Computed values

formula	space group	system	theory	WF [eV]
hexagonal CRe2	P63/mmc, hexagonal	(20-23) face	r2SCAN	4.95
rhombohedral LaO2Y	R-3m, rhombohedral	(02-21) face	r2SCAN	2.50